Simulation summary

formula	space group	system	method	result
K2Zn(SeO3)2	R-3m	-	r2SCAN meta-GGA	rms atomic displacement of potassium per Cartesian direction at 0 K 0.063 angstrom; rms atomic displacement of zinc per Cartesian direction at 0 K 0.045 angstrom; rms atomic displacement of selenium per Cartesian direction at 0 K 0.039 angstrom; rms atomic displacement of oxygen per Cartesian direction at 0 K 0.066 angstrom
Th$_{3}$Ge$_{2}$	P4/mbm, No. 127	-	r2SCAN meta-GGA	maximum phonon frequency 172 1/cm; ⟨ω$_{ph}$⟩ 111 1/cm; Θ$_{D}$ from the first moment of the phonon DOS 212 K; largest gap in the vibrational density of states (VDOS) 34 1/cm; zero-point vibrational energy 20.6 meV per atom; isochoric specific heat capacity (298 K) 0.144 J/(g K)
MnThSe$_{3}$	Cmcm, No. 63	300 K	r2SCAN meta-GGA	cubic anharmonic force as a percentage of the harmonic force at classical thermal displacements 18; four-phonon scattering as a percentage of all scattering of heat-carrying phonons 16; wave-like tunneling share of κ$_{L}$ in percent 20
MnZrS$_{3}$	P2$_{1}$/m, No. 11	-	r2SCAN meta-GGA	mean on-site force constant Φ$_{ii}$ of Mn 73 N/m; mean on-site force constant Φ$_{ii}$ of Zr 185 N/m; mean on-site force constant Φ$_{ii}$ of S 127 N/m